Simulation summary

## rhombohedral CuLaO₃
BEEF-vdW results
calculated E_gap: 0.0 eV

## LaTiSb₂ (lanthanum titanium antimonide) (space group P4/nmm), (100) slab, 12.7 Å thick layer
DFT-HSE06 results
calculated E_gap: 0.0 eV